DFT results

Within PBE+U, K2CaNiF6 in #123 is found to have a magnetic moment of 0.00 μB per atom.
silver chromium disulfide (AgCrS2) in #160 was studied in revPBE, where its magnetic moment equals 0.75 μB per atom.
Ir3Co5 in #42 was studied in PBEsol (remark: doubtful), where its magnetic moment equals 1.00 μB per atom.
La2CdVO6 in P21/c was studied in r2SCAN, where its magnetic moment equals 0.10 μB per atom.
Within HSEsol, TiV3O6 in R3 (+0.5% biaxial strain in the (0001) plane) is found to have a magnetic moment of 0.10 μB per atom.
Within PBEsol, Fe3PdN in #221 (same cell size and shape as Fe3NiN) is found to have a magnetic moment of 1.50 μB per atom.
Within PBE, Y3Cr3Co5Sn4 in #186 is found to have a magnetic moment of 0.65 μB per atom.
CdMnS2 in #8 was studied in r2SCAN0, where its magnetic moment equals 0.00 μB per atom.
Within LDA, a 2D sheet of MnOBr is found to have a magnetic moment of 1.33 μB per atom.
AgCoAl in #160 was studied in r2SCAN, where its magnetic moment equals 0.46 μB per atom.
Within PBE, WFeCo2P2 in #26 (-4.5% (001) biaxial strain) is found to have a magnetic moment of 0.47 μB per atom.
Within PBE+U, Ca2InVO6 in #12 is found to have a magnetic moment of 0.00 μB per atom.
Within PW91, Fe2RhCo in #123 (shear strain of +2.25% between the [100] and [001] directions) is found to have a magnetic moment of 2.11 μB per atom.
Within r2SCAN, V2Cu5O6 in #1 is found to have a magnetic moment of 0.23 μB per atom.
Ag2MnSn in #225 was studied in PBE, where its magnetic moment equals 1.05 μB per atom.
Co3Au3Sn2 in #160 was studied in RPBE, where its magnetic moment equals 0.51 μB per atom.